{"formula": "orthorhombic H5KMgNa2", "sg": "Immm", "xc": "r²SCAN", "mean electron mass [electron masses]": 0.56}
{"formula": "tetragonal Ca2Cs2F7Rb", "sg": "I4/mmm", "xc": "r²SCAN", "energy above hull [meV/atom]": 7, "cohesive energy [eV/atom]": 4.62, "density [g/cm³]": 3.95}
{"formula": "tetragonal Au2RhY", "sg": "I4/mmm", "xc": "r²SCAN", "interband ε2 (3 eV)": 15, "interband ε2 (5 eV)": 8.6}
{"formula": "hexagonal Au3Ba2Sn6", "sg": "P-62m", "xc": "r²SCAN", "unscreened plasma energy of free electrons [eV]": 3.24, "least unscreened plasma energy over polarisations [eV]": 2.90, "lowest plasmon [eV]": 11.64, "plasmonic quality −ε1/ε2 at 633 nm": 0.13, "sunlight absorbed by an opaque piece [%]": 40, "daylight through a 10 nm film [%]": 21}
{"formula": "Ag5(SeO4)F2", "sg": "Amm2", "xc": "r²SCAN", "wavelength (dip in reflectance) [nm]": 610, "reflectance (dip in reflectance) [%]": 4}
{"formula": "monoclinic S4SiYb2", "sg": "P2_1/m", "xc": "r²SCAN", "energy of formation [eV per atom]": -1.67}
{"formula": "monoclinic zinc chromate", "sg": "P2_1/c", "xc": "r²SCAN", "bulk modulus [GPa]": 48}
{"formula": "tetragonal Hf3Mn2Zn", "sg": "P4/mmm", "xc": "r²SCAN", "mean spins with what they induce (Mn) [μB]": 1.84}